## entrance-channel complex of the gas-phase Hf(C2H5)Cl3 + Zn(C2H5)2 → Hf(C2H5)2Cl2 + Zn(C2H5)Cl exchange reaction, multiplicity: singlet
ωB97X-D3(BJ) results
S_rel (298 K, 1 bar, separated reactants as zero): -197.0 J/(mol K)
length of the additional Cl-Zn bond between the two reactants: 2.85 Å
Mayer bond order of the additional Cl–Zn bond between the two reactants: 0.13
Σq_Hirshfeld (atoms of reactant 1): -0.11 e

## intermediate of the gas-phase ligand exchange Ru(acac)2(CO)2 + AlH3 → RuH(acac)(CO)2 + AlH2(acac), singlet, with both the old and the new bonds; acac: acetylacetonate
ωB97X-D3(BJ) results
S_rel (298 K, 1 bar, separated reactants as zero): -145.9 J/(mol K)
length of the additional Ru-Al bond between the two reactants: 2.83 Å
Mayer bond order of the additional Ru–Al bond between the two reactants: 0.29
Σq_Hirshfeld (atoms of reactant 1): 0.12 e

## entrance-channel complex of the gas-phase SiH3I + AlH3 → SiH4 + AlH2I exchange reaction, multiplicity: singlet
ωB97X-D3(BJ) results
S_rel (298 K, 1 bar, separated reactants as zero): -115.9 J/(mol K)
Σq_Hirshfeld (atoms of reactant 1): 0.25 e

## the reactant complex of the gas-phase ligand exchange SiH(N(CH3)2)3 + BH3 → SiH2(N(CH3)2)2 + BH2N(CH3)2, singlet
ωB97X-D3(BJ) results
S_rel (298 K, 1 bar, separated reactants as zero): -169.4 J/(mol K)
Σq_Hirshfeld (atoms of reactant 1): 0.39 e